Computed values

Calculations on rhombohedral Ca2F3Cl in R3m with PET-MAD-S 1.6 (machine-learned potential) (remark: without LO-TO splitting) yield a highest optical phonon frequency at Γ of 380 cm^-1.

Calculations on tetragonal In2Sc2YN5 in I4mm with DFT (PBE) (remark: without LO-TO splitting) yield a highest optical phonon frequency at Γ of 596 cm^-1.

Calculations on hexagonal Pb2RbAsBr2 in P-6m2 with r²SCAN+rVV10 (remark: without LO-TO splitting) yield a highest optical phonon frequency at Γ of 150 cm^-1.

Calculations on Fe6Co5Ni in Cmmm with PET-OMat-S (machine-learned potential) (remark: without LO-TO splitting) yield a highest optical phonon frequency at Γ of 274 cm^-1.